DFT results

Na4Pb2Si3O12 in R-3c | r2SCAN | computed bandgap energy: 2.20 eV